Task: estimate the HSE result for a Te_Se⁰ center (next to 1 Pd, 2 Pt and 1 Te) in PdPtTe₂Se₂ (Pc) (24-atom cell).
Answer: calculated gap between the highest occupied and lowest unoccupied levels 0.000 eV

Task: estimate the DD-RSH-CAM result for W substituting for Ag in AgBC4N4 (P-43m) (1 in 4) (remark: doubtful: the result may have an error that comes from the set-up or the analysis).
Answer: calculated gap between the highest occupied and lowest unoccupied levels 0.000 eV

Task: estimate the GGA-PBEsol result for a Bi_Sn⁰ center in BiSnCu (F4̄3m) (24-atom cell).
Answer: calculated gap between the highest occupied and lowest unoccupied levels 0.000 eV

Q: What does HLE17 give for a Vac_Ga⁰ center (site 1 of 4) in ordered In₀.₂Ga₀.₈N (Cm) (30-atom cell)?
A: The calculated gap between the highest occupied and lowest unoccupied levels is 0.183 eV.

Task: estimate the DD-r2SCANH result for a Vac_N⁰ center (site 2 of 3) in TaLaCa₂N₄ (Pmn2₁) (32-atom cell).
Answer: calculated gap between the highest occupied and lowest unoccupied levels 1.202 eV, total spin moment per cell 1 Bohr magnetons and maximum site-projected spin moment 0.092 Bohr magnetons

Task: estimate the EV93 result for a Ga_Ge center in CdCu₂GeSe₂Te₂ (C2) (1 in 4).
Answer: calculated gap between the highest occupied and lowest unoccupied levels 0.000 eV

Task: estimate the HSE result for Au substituting for Y (site 4 of 4) in Ba3Y4O9 (R3) (6.25% Au).
Answer: calculated gap between the highest occupied and lowest unoccupied levels 2.323 eV, total spin moment per cell 2 Bohr magnetons and maximum site-projected spin moment 0.910 Bohr magnetons

Task: estimate the GGA-PBEsol result for Cd substituting for In (site 8 of 8) in In8As5Sb3 (Pm) (1 in 16).
Answer: calculated gap between the highest occupied and lowest unoccupied levels 0.000 eV

Task: estimate the HSE result for Fe substituting for Cu in Mg5CuO6 (C2/m) (1 in 4).
Answer: calculated gap between the highest occupied and lowest unoccupied levels 0.155 eV, total spin moment per cell 7 Bohr magnetons and maximum site-projected spin moment 3.587 Bohr magnetons

Q: What does optB86b-vdW give for VTa₃N₄ (P6̄m2)?
A: The calculated gap between the highest occupied and lowest unoccupied levels is 0.000 eV.

Task: estimate the revPBE0 result for Bi substituting for Ge in Li2CdGeO4 (Pmn21) (1 in 4).
Answer: calculated gap between the highest occupied and lowest unoccupied levels 1.887 eV, total spin moment per cell 1 Bohr magnetons and maximum site-projected spin moment 0.210 Bohr magnetons

Q: What does HSEsol give for a Cd_Ga center (6-fold site) in Ga₂GeO₅ (Pnnm) (1 in 8)?
A: The calculated gap between the highest occupied and lowest unoccupied levels is 0.000 eV.

Q: What does rVV10 give for a Vac_Se⁰ center (site 4 of 6) in Mo₃WSe₆Te₂ (Pm) (24-atom cell)?
A: The calculated gap between the highest occupied and lowest unoccupied levels is 0.122 eV.

Q: What does GGA-PBEsol give for Ga3AlP2Sb2 (Pm)?
A: The calculated gap between the highest occupied and lowest unoccupied levels is 0.000 eV.

Q: What does HSE give for IrRb₂O₂F₄ (C2/m)?
A: The calculated gap between the highest occupied and lowest unoccupied levels is 1.677 eV and the maximum site-projected spin moment is 0.372 Bohr magnetons.

Q: What does GGA-PBEsol give for a S_As center (site 1 of 2) in Al₄InAs₂Sb₃ (R3m) (7.14% S)?
A: The calculated gap between the highest occupied and lowest unoccupied levels is 0.000 eV.

Q: What does HSE06+D3(BJ) give for Sb substituting for Se (4-fold site) in Te3Se4 (C2/m) (1 in 20)?
A: The calculated gap between the highest occupied and lowest unoccupied levels is 0.000 eV.

Q: What does HSE give for a Vac_P⁰ center (site 1 of 4) in Ga₅InP₆ (Pmm2) (24-atom cell)?
A: The calculated gap between the highest occupied and lowest unoccupied levels is 0.000 eV.

Q: What does B1WC give for a neutral C-on-S antisite in LiCNS (Pnma) (32-atom cell)?
A: The calculated gap between the highest occupied and lowest unoccupied levels is 2.363 eV, the total spin moment per cell is 2 Bohr magnetons and the maximum site-projected spin moment is 0.657 Bohr magnetons.

Task: estimate the LDA result for a Re_Mg center in cubic Mg₂Ge (1 in 16).
Answer: calculated gap between the highest occupied and lowest unoccupied levels 0.000 eV

Task: estimate the M06-SX result for a Ca_Na center in CrLi₂NaO₄ (I4̄2m) (1 in 4).
Answer: calculated gap between the highest occupied and lowest unoccupied levels 0.000 eV, total spin moment per cell 5 Bohr magnetons and maximum site-projected spin moment 1.573 Bohr magnetons

Task: estimate the r²SCAN result for a Ca_Hg center in tiemannite (HgSe) (1 in 16).
Answer: calculated gap between the highest occupied and lowest unoccupied levels 0.000 eV

Task: estimate the PBE0 result for a Cl_O center (site 3 of 5) in TaScPb₂O₆ (Pmm2) (8.33% Cl).
Answer: calculated gap between the highest occupied and lowest unoccupied levels 0.000 eV

Q: What does DD-r2SCANH give for an In_Pb center in SbPbF₇ (P1̄) (1 in 4)?
A: The calculated gap between the highest occupied and lowest unoccupied levels is 4.089 eV, the total spin moment per cell is 1 Bohr magnetons and the maximum site-projected spin moment is 0.583 Bohr magnetons.